Simulation summary

r2SCAN gives AlBN2 (Pmc21) (+0.5% biaxial strain in the (001) plane) a maximum first-shell B–neighbour separation r_max of 1.694 Å and an out-of-plane strain ε_⊥ for the (001) orientation of -0.264 %.
r2SCAN gives orthorhombic osmium diboride (Pmmn, No. 59) (at 1.5 GPa) a maximum first-shell B–neighbour separation r_max of 1.898 Å and a dilatation ΔV/V of -0.463 %.
r2SCAN predicts that B1 Ga1 N1 P1 (Pmc2₁, No. 26) (ε_[100] = -2.4%, uniaxial) has a maximum first-shell B–neighbour separation r_max of 1.675 Å and an avg. transverse strain ε_T of 0.394 %.
r2SCAN predicts that β-tungsten monoboride (ε_[010] = +1.2%, uniaxial) has a maximum first-shell B–neighbour separation r_max of 1.857 Å and an avg. transverse strain ε_T of -0.403 %.
r2SCAN predicts that boron sulfide (Cmc2₁, No. 36) has a maximum first-shell B–neighbour separation r_max of 1.986 Å.
r2SCAN predicts that Ca2Co2BSi (Immm) (-2% biaxial strain in the (100) plane) has a maximum first-shell B–neighbour separation r_max of 1.789 Å and an out-of-plane strain ε_⊥ for the (100) orientation of 1.695 %.
r2SCAN predicts that TiCuB (Cmcm) (-0.75% biaxial strain in the (001) plane) has a maximum first-shell B–neighbour separation r_max of 1.756 Å and an out-of-plane strain ε_⊥ for the (001) orientation of 0.424 %.
r2SCAN predicts that AlB2N3 (Imm2) (at 6 GPa) has a maximum first-shell B–neighbour separation r_max of 1.626 Å and a dilatation ΔV/V of -1.867 %.
r2SCAN+rVV10 gives Al1 B3 N4 (Cm, No. 8) (ε_[100] = +0.8%, uniaxial) a maximum first-shell B–neighbour separation r_max of 1.475 Å and an avg. transverse strain ε_T of -0.044 %.
r2SCAN predicts that CdB2O4 (Cccm) (+0.8% uniaxial strain along [100]) has a maximum first-shell B–neighbour separation r_max of 1.504 Å and an avg. transverse strain ε_T of -0.133 %.
r2SCAN predicts that B3 P2 Sb1 (Imm2, No. 44) has a maximum first-shell B–neighbour separation r_max of 2.204 Å.
r2SCAN predicts that As3 B4 Ga1 P1 Sb1 (P1, No. 1) (ε_[100] = -0.8%, uniaxial) has a maximum first-shell B–neighbour separation r_max of 2.284 Å and an avg. transverse strain ε_T of 0.184 %.